First-principles data

crystal; space group; system; functional; result
orthorhombic TiOBr (titanium oxybromide); #59; sheet, 1 layer; DFT (LDA); mean density of states in a window of roughly ±0.2 eV centred on EF 0.517 states/eV per atom
(010)-oriented orthorhombic Y2Re2AlSb surface; #38; 6.3 Å film; DFT-PBEsol; mean density of states in a window of roughly ±0.2 eV centred on EF 0.727 states/eV per atom
(010)-oriented orthorhombic Ta3CN2 surface; #38; 4.6 Å film; DFT-PBEsol; mean density of states in a window of roughly ±0.2 eV centred on EF 1.002 states/eV per atom
Fe3Co2Ni; P4/mmm; -; vdW-DF; "mean density of states in a window of roughly ±0.2 eV centred on EF 1.023 states/eV per atom; spin polarization near the Fermi level -73.97 %; largest single-site spin moment (m_max) 2.709 Bohr magnetons"
rhombohedral RuCu; #166; -; DFT-PBE; "mean density of states in a window of roughly ±0.2 eV centred on EF 1.090 states/eV per atom; average electron speed at the Fermi level 4.088 10⁵ m/s"
(100)-oriented alpha-zirconium monosilicide surface; #62; 14.0 Å film; DFT-PBE; mean density of states in a window of roughly ±0.2 eV centred on EF 0.543 states/eV per atom
Pt; Fm-3m; -; DFT-PBEsol; "mean density of states in a window of roughly ±0.2 eV centred on EF 1.882 states/eV per atom; average electron speed at the Fermi level 4.102 10⁵ m/s"
rhombohedral CdCrTe2; #160; -; DFT-PBEsol; "mean density of states in a window of roughly ±0.2 eV centred on EF 0.492 states/eV per atom; average electron speed at the Fermi level 3.549 10⁵ m/s; spin polarization near the Fermi level 100 %; largest single-site spin moment (m_max) 3.385 Bohr magnetons"
Cu3Al; Pmmn; (100) surface, 8.3 Å film; DFT-r2SCAN; mean density of states in a window of roughly ±0.2 eV centred on EF 0.358 states/eV per atom
orthorhombic MnFeSeTe; #25; sheet, 3 layers; PBE+D3(BJ); "mean density of states in a window of roughly ±0.2 eV centred on EF 0.526 states/eV per atom; spin polarization near the Fermi level 31.98 %; largest single-site spin moment (m_max) 2.178 Bohr magnetons"
orthorhombic NbMo; #65; -; PW91; "mean density of states in a window of roughly ±0.2 eV centred on EF 0.608 states/eV per atom; average electron speed at the Fermi level 7.888 10⁵ m/s"
monoclinic Ru3Rh4; #12; -; DFT-PBE; mean density of states in a window of roughly ±0.2 eV centred on EF 1.107 states/eV per atom
Ge3C; P63mc; (10-10) surface, 6.2 Å film; DFT (LDA); mean density of states in a window of roughly ±0.2 eV centred on EF 0.469 states/eV per atom
(010)-oriented orthorhombic Ca2PtZn surface; #38; 8.4 Å film; DFT-PBE; mean density of states in a window of roughly ±0.2 eV centred on EF 0.534 states/eV per atom
orthorhombic ZrCoH3 (zirconium cobalt hydride); #63; (010) slab, 15.4 Å film; DFT-PBEsol; mean density of states in a window of roughly ±0.2 eV centred on EF 0.452 states/eV per atom
TaNbC2; C2/m; (010) surface, 6.3 Å film; DFT-r2SCAN; mean density of states in a window of roughly ±0.2 eV centred on EF 0.379 states/eV per atom